| Compound | Symmetry | System | Method | Remark | Result | experimental value |
|---|---|---|---|---|---|---|
| V2(SO4)3 | R-3 | - | r²SCAN+U | - | G-modulus 36 GPa; elastic modulus 87 GPa | - |
| CaZrGeO5 | P-1 | - | HSE06 | - | BTE-calculated a-axis lattice thermal conductivity κL at T = 300 K at the HSE06 level 2.18 W/m·K; κL along b at 300 K (BTE, HSE06) 2.34 W/m·K; component of the lattice thermal conductivity tensor along c at 300 K (DFT-HSE06, BTE) 2.28 W/m·K; phonon mean free path at which the normalized cumulative κL reaches 0.5 (BTE with HSE06, T = 300 K) 3.1 nm; κL,avg (300 K, isotopically pure, BTE, HSE06) 2.31 W/m·K; proportion of heat-carrying phonon scattering due to 4-phonon interactions at 300 K (Peierls-Boltzmann equation, HSE06 hybrid functional) 15.5 % | - |
| Pr2Zn7Al | No. 115 | - | PBEsol | - | G-modulus 41 GPa; elastic modulus 106 GPa | - |
| Cu6ScO8 | No. 225 | - | Meep, on r²SCAN+U with the gap of HSE06 | - | wire-grid extinction ratio (ER) at λ = 193 nm 13.3 dB; wire-grid transmission for the passed polarisation at 193 nm 44 % | - |
| AgCd5 | No. 8 | - | r2SCAN | - | ρ(300 K) 5.9 micro-ohm cm | - |
| ordered CuIn0.5Al0.5Se0.5S1.5 | No. 1 | - | Boltzmann equation in r²SCAN | - | relative coherence contribution to the lattice thermal conductivity at 300 K (BTE, r2SCAN) 1.81 %; κL,max/κL,min at 300 K (r2SCAN, BTE) 1.11; minimum over directions of the lattice thermal conductivity κl at 300 K from r2SCAN Boltzmann transport 5.38 W/m·K; average frequency-normalised phonon linewidth at 300 K (Boltzmann transport, r2SCAN) 3.44 %; r2SCAN BTE lattice thermal conductivity at 300 K, averaged over x, y and z 5.64 W/m·K | - |
| Tb2ZrSe5 | Pnma | - | r2SCAN | - | lattice thermal conductivity κa at 300 K from r2SCAN BTE calculations 1.49 W/m·K; lattice thermal cond. κ_latt ∥ b (T = 300 K, r2SCAN, Boltzmann eq.) 1.94 W/m·K; phonon thermal conductivity along the c axis at 300 K from r2SCAN Boltzmann transport calculations 1.90 W/m·K; Λ50 at 300 K (phonon BTE, r2SCAN) 26.0 nm; average LTC at 300 K excluding isotope scattering, from r2SCAN Boltzmann transport calculations 1.80 W/m·K; four-phonon contribution to the total scattering rate of heat-carrying phonons at 300 K (BTE, r2SCAN) 3.9 % | - |
| Zn2SnS4 | No. 121 | - | r²SCANh | without LO-TO splitting | highest-frequency Γ mode without LO–TO splitting 358 cm^-1 | - |
| Ca2NiRh4B4 | No. 69 | (021) surface plane, non-spin-polarized | r2SCAN | - | surface formation energy 1.92 J/m2 | - |
| As16S17 | No. 1 | - | HSE06, with r²SCAN's spin-orbit correction | - | computed photodiode Eg 2.53 eV | - |
| Ba4LaO5 | I4/m | - | r2SCAN | - | magnetic moment 0.00 μ_B/atom | - |
| MgHf4N5 | No. 87 | - | r2SCAN | - | calculated density 11.86 g/cc; E_hull (compound itself excluded from the hull) 17 meV atom⁻¹; E_coh per atom 6.99 eV atom⁻¹; N(EF) 0.19 per eV per atom | - |
| delta-Ce11O20 | - | - | r2SCAN | the magnetic order is undecided | magnetic moment 0.13 μ_B/atom | - |
| PbAu2F8 | No. 2 | - | r²SCAN+rVV10 | - | volume 13.9 Å3/atom | - |
| ZrRhCu2 | No. 139 | (111) surface plane | r²SCAN+rVV10 | - | surface formation energy 2.28 J/m2 | - |
| chalcopyrite ZnGeP2 | - | temperature: 300, bands: hse06, carriers: holes, doping: 19 | AMSET (r²SCAN's bands fitted to HSE06's, with spin-orbit coupling) | - | S (AMSET, p = 10¹⁹ cm⁻³, T = 300 K) 270 μV K⁻¹ | - |
| ordered In0.25Ga0.75As | No. 215 | (310) surface plane | r²SCAN+rVV10 | - | surface formation energy 0.93 J/m2 | - |
| La2SbO | No. 129 | - | r2SCAN | - | width of the photon-energy interval showing hyperbolic behaviour 0.42 eV; C*ab 7; lightness L* 62.2; a* (CIE 1976 L*a*b*) -5; b* -6; lowest plasma energy ħω_p over all polarisations 1.27 eV | - |
| Ba5Bi3O | No. 69 | - | r2SCAN | - | G-modulus 18 GPa; elastic modulus 44 GPa | - |
| In3Se2 | No. 166 | - | r²SCAN+rVV10 | - | ⟨ε2^inter⟩ (λ = 800–2500 nm) 16.3; volume-normalized absorption cross-section of a small spherical particle in water, averaged over λ = 700–1350 nm 21.59 μm² per μm³; volume-normalized absorption cross-section of a small spherical particle in water, averaged over λ = 400–700 nm 9.3 μm² per μm³ | - |
| Fe3AlSi2 | No. 164 | double counting: fixed, bands: r2scan, kelvin: 600 | r²SCAN+DMFT at 600 K with a fixed double counting, paramagnetic, with an assumed rate for phonons | with mostly assumed scattering | paramagnetic DMFT Seebeck coefficient at 600 K -45 μV K⁻¹ | - |
| ordered Sr1.5Ca0.5NCl | No. 8 | (201) surface plane | r²SCAN+rVV10 | - | surface formation energy 0.65 J/m2 | - |
| ordered Mg0.5Hg0.5Te | No. 122 | - | r²SCAN+rVV10 | - | computed minimum direct band gap 1.26 eV | - |
| Y2ZrN3 | No. 164 | - | G₀W₀@r²SCAN | - | hot-electron lifetime at 2 eV (G0W0) 5.7 fs; G0W0 electron inelastic mean free path at 2 eV 4.1 nm; G0W0 electron inelastic mean free path at 5 eV 1.2 nm; hot-hole lifetime at 2 eV (G0W0) 30.2 fs; G0W0 hole inelastic mean free path at 2 eV 10.3 nm | - |
| Ti2VO4 | No. 43 | - | Boltzmann equation in r²SCAN+U | - | wave-like tunneling fraction of the lattice thermal conductivity at 300 K from the Boltzmann transport equation with r2SCAN+U 4.47 %; mean relative phonon linewidth at 300 K (r2SCAN+U) 1.3 % | - |
| ordered In0.75Ga0.25P | No. 215 | carriers: holes, per-atom: 0.05 | PBEsol | - | superconducting critical temperature Tc at a hole concentration of 0.05 per atom 0.0 K; anisotropic Tc at a doping of 0.05 holes per atom 0.0 K; EPC constant λ for p-type doping of 0.05 holes/atom 0.18; electron-phonon-coupling-weighted log-average phonon energy at a hole concentration of 0.05 per atom 16.2 meV | - |
| Sr3Sc2O6 | No. 139 | - | r2SCAN | - | calculated density 4.51 g/cc; E_hull (compound itself excluded from the hull) 35 meV atom⁻¹; E_coh per atom 6.14 eV atom⁻¹ | - |
| orthorhombic Sr2Si | No. 62 | - | strained cells' levels (r²SCAN, without spin-orbit coupling) | - | electron deformation potential 2.9 eV | - |
| HfSnO4 | No. 13 | - | r²SCAN, of the electrons alone, at long wavelengths | - | linear birefringence 0.057; refractive index 2.057 | - |
| alpha-Bi2O3 | P21/c | - | r²SCAN+rVV10 | - | G-modulus 33 GPa; elastic modulus 86 GPa | Bi2O3 (β (tetragonal)): Young's modulus 90 GPa (490 nm film on fused quartz, (021) oriented, nanoindentation) |
| Hf4Se | No. 13 | - | r2SCAN | - | calculated density 11.66 g/cc; E_hull (compound itself excluded from the hull) 174 meV atom⁻¹; E_coh per atom 5.98 eV atom⁻¹; N(EF) 0.58 per eV per atom | - |
| beta-GaS | No. 194 | - | r²SCAN's bands fitted to HSE06's (with spin-orbit coupling) | - | SOC-included HSE06 gap of the input bands 2.18 eV | - |